1. La2PdSi3 [Pmm2]: r2SCAN meta-GGA density of states within about 0.2 eV of the Fermi energy 0.373 states/eV per atom